First-principles data

| formula | functional | migration energy Em of Cu_i along the easiest route [eV] |
|---|---|---|
| minrecordite (CaZn(CO3)2) | r2SCAN+U (on a learned potential's structures, which DFT didn't relax again where its forces were small, with any size correction from that potential's own relaxations) | 0.79 |